First-principles data

Crystal, Space group, Case, Theory, Remark, Substitutional energy [eV]
Pb2SnSe2Te, C2/m, "Ga replacing Sn (Ga_Sn), 1 in every 5 substituted", AM05, doubtful: it includes the strain energy of another functional's geometry, 0.52
CdI2-type MgBr2, P-3m1, "Te substituting for Br, under -0.5% of biaxial strain in the (0001) plane, 1 in 18", r2SCAN+D4, doubtful: it includes the strain energy of another functional's geometry, 3.48
Hf3S5Se, P3m1, "Cl substituting for S (site 1 of 5), 1 in 20", PET-OMat-S+D3(BJ) (machine-learned potential), -, -0.36
magnesium silver antimonide (MgAgSb), I-4m2, "Se replacing Sb (Se_Sb), 1-in-8 doping, with +1.2% equibiaxial strain parallel to (001)", DFT-PBEsol, -, -0.01
zinc cadmium selenide (Zn3CdSe4), P-43m, "In replacing Cd (In_Cd), 1 in every 4 substituted", PBE+D3(BJ), doubtful: it includes the strain energy of another functional's geometry, 1.11
lithium iron phosphide (LiFeP), P4/nmm, "Cl replacing P (Cl_P), 1 in every 8 substituted", MACE-MPA-0 (machine-learned potential), -, 1.47
Ga2AlN2As, P3m1, "O replacing N (O_N) (next to 4 Ga), 1 in every 8 substituted", MACE-MPA-0 (machine-learned potential), -, -1.95
tungsten molybdenum sulfide (WMoS4), P-3m1, "P replacing S (P_S) (site 3 of 4), 1 in every 32 substituted", PET-MAD-S 1.6+D3(BJ) (machine-learned potential), -, 1.58
Sn2S3Se, P3m1, "P substituting for Se, 1 in 4", MACE-MPA-0+D3(BJ) (machine-learned potential), -, 1.63
yttrium aluminum silicide (Y2AlSi2), C2/m, "Ga replacing Si (Ga_Si), 1 in every 14 substituted", DFT-r2SCAN, -, 0.36
Bi2Sb2As2Se2Te7, -, "Br substituting for Se (6-fold site) in a sheet, 1 in 4", DFT-PBE, -, -0.21
hafnium titanium oxide (HfTiO4), I-4m2, "In replacing Hf (In_Hf), 1 in every 5 substituted", DFT-PBEsol, doubtful, 8.26